Task: estimate the ωB97M-V//r2SCAN+rVV10 result for Mo(CO)6 adsorbed on amorphous InGaZnO4 with 6.9 OH per nm² (1.16 nm² cell) (remark: not checked against measurements; one patch of a glass that a learned potential made; the slab has a lower form).
Answer: molecular adsorption energy (negative if bound) -0.77 eV

Task: estimate the transition-state theory on ωB97M-V//r2SCAN+rVV10 result for the reaction O-[C6H15Si]* + MoO2Cl2 → O-MoOCl2(O[C6H15Si])* at a full inhibitor layer of butyl(dimethylamino)dimethylsilane (bound by SiMe2(nBu)(NMe2) + H* → SiC6H15* + C2H7N; 2.1 per nm²) on amorphous SiO2 with 4.1 OH per 100 Å² of surface (in-plane cell area 1.45 nm², pressure of the gas 10 Pa) (remark: not checked against measurements; one patch of a glass that a learned potential made; the product can fall back, so it assumes a further step that takes 1 s; the slab has a lower form; with estimated vibrations).
Answer: log10 of the net rate per site in s⁻¹, ignoring competing reactions (250 °C) -13.8, log10 of the net rate per site in s⁻¹, ignoring competing reactions (400 °C) -10.9 and log10 of the net rate per site in s⁻¹, ignoring competing reactions (550 °C) -10.8